{"formula": "a-GaZnO (Ga:Zn = 1:5)", "case": "Ga atom (with a share of the trapped electrons; neighbours O at 1.84, 1.86 and 1.95 Å; nearest metal Ga at 2.41 Å; 2.73 Å from the defect) at interstitial H (charge -1; as a hydroxyl; nearest metals Ga at 2.3 Å, Zn at 2.6 Å, Zn at 2.7 Å, Ga at 2.7 Å and Ga at 3.4 Å)", "xc": "r²SCAN", "remark": "a learned potential made the glass; metals trap two of the electrons, and in HSE06 such forms are almost never as stable as charge +1", "defect-induced increase in the s-electron population of the atom's sphere": 0.10}
{"formula": "amorphous InGaZnO4 of low density (5.24 g/cm³)", "case": "Zn atom (with a share of the trapped electrons; neighbours O at 1.89 and 1.95 Å; nearest metal Zn at 2.56 Å; 1.77 Å from the defect) at an O vacancy with one H 3.7 Å away (charge -1; as H on metal; the missing O was bonded to 1 In and 2 Zn; the metals nearest to the vacant site are In at 1.7 Å, Zn at 1.8 Å, Zn at 1.9 Å, Zn at 2.5 Å and Zn at 3.2 Å)", "xc": "r²SCAN", "remark": "a learned potential made the glass; metals trap two of the electrons, and in HSE06 such forms are almost never as stable as charge +1", "defect-induced increase in the s-electron population of the atom's sphere": 0.08}